DFT results

| Crystal | System | Method | Remark | Shift in adsorption energy vs. the clean surface (positive if weaker) [eV] |
|---|---|---|---|---|
| HCOO adsorbed on Mo(321) precovered with 3.0 (CH3)3CN per nm² | 1.67 nm² cell | RPBE//rev-vdW-DF2 | the same calculation in rev-vdW-DF2 missed its lab check on clean surfaces; the layer rearranges into a higher form than its reference, and a lower one may exist; the layer has a lower arrangement that the search missed; the search may have missed a lower arrangement of the layer; the clean surface's cell may differ in width | 0.77 |